According to HISS, Ti2CSi MAX phase (+1.5% biaxial strain in the (0001) plane, other dimensions held) (remark: without LO-TO splitting) has a top zone-centre optical mode of 644 cm^-1.
According to r2SCAN, Zn5Cu4 (space group I4/mmm, no. 139) (on the lattice of Au5Cu4) (remark: without LO-TO splitting) has a top zone-centre optical mode of 139 cm^-1.
At the HSE06 level, CdHgZn2Se4 (space group I-4, no. 82) (remark: without LO-TO splitting) shows a top zone-centre optical mode of 211 cm^-1.
At the r2SCAN level, SrBi2Sc2O7 (space group R32, no. 155) (remark: without LO-TO splitting) shows a top zone-centre optical mode of 780 cm^-1.
At the PET-OMAD-S (machine-learned potential) level, CaAgP (space group P6_3/mmc, no. 194) (remark: without LO-TO splitting) shows a top zone-centre optical mode of 276 cm^-1.
According to r2SCAN, ZnIn2Se4 (space group P-42m, no. 111) (remark: without LO-TO splitting) has a top zone-centre optical mode of 213 cm^-1.
According to MACE-MPA-0 (machine-learned potential), VRuCo2 (space group P4/mmm) (remark: without LO-TO splitting) has a top zone-centre optical mode of 226 cm^-1.
According to PBEsol, B2PSb (space group R3m) (remark: without LO-TO splitting) has a top zone-centre optical mode of 777 cm^-1.
According to PBEsol, InGa2Al2P5 (space group Cm) (remark: without LO-TO splitting) has a top zone-centre optical mode of 434 cm^-1.
At the Stillinger-Weber (force field) level, Hg3Se2Te (space group C222, no. 21) (remark: without LO-TO splitting) shows a top zone-centre optical mode of 209 cm^-1.
According to PBEsol, HfNb3N4 (space group Pmm2, no. 25) (remark: without LO-TO splitting) has a top zone-centre optical mode of 656 cm^-1.
According to r2SCAN, YCuAl5 (space group P4/mmm, no. 123) (remark: without LO-TO splitting) has a top zone-centre optical mode of 345 cm^-1.
At the PET-OMat-S (machine-learned potential) level, NiIr5 (space group P-6m2, no. 187) (remark: without LO-TO splitting) shows a top zone-centre optical mode of 244 cm^-1.
At the PBEsol level, dhcp Pd (remark: without LO-TO splitting) shows a top zone-centre optical mode of 232 cm^-1.
According to HSE06, MoFe3Si2 (space group P4/mmm, no. 123) (+0.8% uniaxial strain along [001]) (remark: without LO-TO splitting) has a top zone-centre optical mode of 474 cm^-1.
According to PBEsol, TiCuB (space group Cmcm, no. 63) (-2.25% biaxial strain in the (001) plane) (remark: without LO-TO splitting) has a top zone-centre optical mode of 840 cm^-1.